Q: What does r2SCAN give for kotulskite (palladium monotelluride) (#194) (remark: doubtful)?
A: The Fermi velocity averaged over the Fermi surface is 5.073 10⁵ m/s.